compound; space group; system; functional; remark; result
(Ba, Ta) co-doped monoclinic HfO2 (P21/c) with 3.12% Ba and 6.25% Ta on the cation sites; -; cell and ions relaxed to zero stress, single Hf29Ta2BaO64 SQS cell; r²SCAN+rVV10; -; "mass per unit volume 10.074 g/cm3; effective polar phonon wavenumber 333 cm-1"
amorphous phase of Ru36W24N40; -; structure obtained by quenching the liquid; DFT-PBEsol; a learned potential made the glass; gravimetric density 11.9 g/cm3
copper dialuminide; I4/mcm; random substitution of aluminum by tungsten, 9% of Al sites, equivalent to 6.2 per 100 total lattice sites; DFT-PBEsol; -; "mass per unit volume 5.68 g/cm3; relative volume difference from the pristine crystal with the same number of sites (uncertain by 0.5 percentage points or more) -1.4 %"
solid Ti(C18H15As)2Cl4 (C18H15As has SMILES c1ccc([As](c2ccccc2)c2ccccc2)cc1); -; molecular crystal, space group P-1, 1 formula unit per primitive cell, an ordered model of a disordered crystal; rev-vdW-DF2; -; "volumetric mass density 1.601 g/cm3; lowest optical phonon frequency at Γ 37 cm-1"